First-principles data

LiGdOS (P4/nmm), +1% biaxial strain in the (001) plane, other dimensions held by PBE => largest spin moment on one atom 6.771 μB, energy relative to the unstrained cell 1.608 meV/atom, mean in-plane stress, positive in tension 1.847 GPa
BiLiGe2O6 (P4/mmm), at p = 3 GPa by PBE (remark: without LO-TO splitting) => highest zone-center phonon frequency 846 cm⁻¹
NbCrCN (P3m1) by MACE-MPA-0 (machine-learned potential) => formation energy -0.36 eV per atom
Pb5C3Ge2 (P3m1) by LDA => density of states within about 0.2 eV of the Fermi level 0.276 states/eV per atom
gadolinium lutetium oxide GdLuO3 (P3m1) by r²SCAN (remark: doubtful) => mean electron effective mass 2.82 electron masses
indium aluminum oxide InAlO3 (R3c), under biaxial strain of -0.5% in the (10-10) plane by PBE => hole mass (harmonic mean over directions) 2.734 m_e, energy relative to the unstrained cell 0.599 meV/atom, mean in-plane stress, positive in tension -1.519 GPa
RbCuF3 (Pm-3m), on the lattice of RbMnF3 by PBEsol => density of states within about 0.4 eV of the Fermi level 0.388 states/eV per atom
iridium cobalt silicide IrCo3Si4 (R3), applied [0001]–[1-100] shear of +4.5% by HSE06 => calculated band gap 0.00 eV